DFT results

According to r²SCAN on HSE06 geometries, C on O's site next to La on Hf's site in HfO2 (Pca21) (charge 0, spin 1/2, on the O site with 4 Hf at a mean 2.18 Å, about C1 symmetry, nucleus: Hf with 6 O at 1.99 to 2.30 Å and 1 C at 2.17 Å, 2.17 Å from the atom with the most spin) (remark: the electron may be partly the host's own; the isotropic part lacks core polarization) has a ¹⁷⁷Hf isotropic hyperfine parameter a_iso of 2.43 MHz and a ¹⁷⁷Hf dipolar HFC A_dip (A∥ = A_iso + 2A_dip) of 2.37 MHz.

According to DD-PBE0 on HSE06 geometries, Ga on Hf's site next to W on Hf's site in HfZrO4 (Pc) (polar orthorhombic phase, Hf and Zr in alternate (001) planes, charge -1, spin 1, about C1 symmetry, nucleus: Hf with 7 O at 2.04 to 2.26 Å, 3.53 Å from the atom with the most spin) (remark: hardly checked against measurements for such a metal; the isotropic part lacks core polarization) has a ¹⁷⁷Hf isotropic hyperfine parameter a_iso of 4.47 MHz and a ¹⁷⁷Hf dipolar HFC A_dip (A∥ = A_iso + 2A_dip) of 0.27 MHz.